Computed values

[MACE-MPA-0 (machine-learned potential)] β-InSe (P6_3/mmc, No. 194), Rh_{Se}, 1 in every 16 substituted (remark: doubtful: it includes the strain energy of another functional's geometry): energy of substitution = 2.94 eV
[PBEsol] Hf2MoPtSi2 (Pmc2_1, No. 26), Ga_{Si} (site 1 of 2), 1 in every 8 substituted: energy of substitution = 0.94 eV